DFT results

crystal & symmetry & case & functional & remark & isotropic ⁹Be hyperfine coupling a [MHz] & axial ⁹Be hyperfine coupling b (A∥ = a + 2b) [MHz] & quadrupole coupling eQVzz/h of ⁹Be [MHz] & net spin on the atom (in its Voronoi cell) [electrons] \\
\hline
beta-Ga2O3 & C2/m & Be on Ga's site next to a vacancy of Ga, charge -1, spin 1/2, on the Ga site with 4 O at a mean 1.84 Å and the Ga site with 6 O at a mean 2.00 Å, about C1 symmetry, nucleus: Be with 3 O at 1.54 to 1.61 Å, part of the defect, 4.51 Å from the atom with the most spin & DD-PBE0 on HSE06 geometries & this charge is never the stable one; the ground state is unsure & 0.02 & -0.19 & 2.04 & 0.000 \\
AlN & - & Be(Al)-Ti(Al) pair, charge -1, spin 1/2, about Cs symmetry, nucleus: Be with 4 N at 1.81 to 1.88 Å, part of the defect, 2.86 Å from the atom with the most spin & PBEsol on HSE06 geometries & - & 0.32 & -0.40 & -0.27 & 0.004 \\